Calculated properties

| Compound | Symmetry | System | Functional | Adsorption energy of whole N2 in RPBE [eV] |
|---|---|---|---|---|
| La2GeSi3 | Imm2 | (001) surface | RPBE | -0.08 |
| Sc4Bi2O | I4/mmm | (001) surface | RPBE | -0.40 |
| AlRuLa (101) surface | Pnma, #62 | - | RPBE | -0.73 |
| La6N5F (10-1) surface | C2/m, #12 | - | RPBE | -0.25 |
| V2GaB2 | Cmmm | (010) surface | RPBE | -0.08 |
| Bi2NiBa5 (100) surface | Pbam, #55 | - | RPBE | -0.69 |
| FeMoP (11-21) surface | P-62m, #189 | - | RPBE | -0.48 |
| calcium boride (CaB6) | Pm-3m, #221 | (111) facet | RPBE | -0.10 |
| CoWB (210) surface | Pnma, #62 | - | RPBE | -0.53 |
| SnIr3Sc4 (112) surface | P4/mmm, #123 | - | RPBE | -0.26 |
| La2GaAl3 | R-3m | (0001) surface | RPBE | -0.17 |
| Bi5Ni2Ba12Te (10-1) surface | Pm, #6 | - | RPBE | -0.72 |
| CoRe3 (0001) surface | P6_3/mmc, #194 | - | RPBE | -0.38 |
| WTa2B2 (001) surface | Pmmn, #59 | - | RPBE | -1.75 |
| Ga12Ba32O (001) surface | P1, #1 | - | RPBE | -1.09 |
| rocksalt hafnium(IV) carbide (100) surface | - | - | RPBE | -0.08 |
| Ni4ScGe (110) surface | Cccm, #66 | - | RPBE | -1.52 |
| BiRu4Zr3 (100) surface | P4/mmm, #123 | - | RPBE | -0.89 |
| scandium monosulphide (ScS) | R3m, #160 | (01-12) facet | RPBE | -1.40 |
| YB6 | Pm-3m | (111) surface | RPBE | -0.12 |
| CoNbSi (210) surface | Pnma, #62 | - | RPBE | -0.42 |
| InRu2Lu3 (010) surface | Cmcm, #63 | - | RPBE | -0.69 |
| Sc5Co4Ni4Si2 | I41/a | (100) surface | RPBE | -1.23 |
| Th2LuGeSi4 (010) surface | Amm2, #38 | - | RPBE | -0.26 |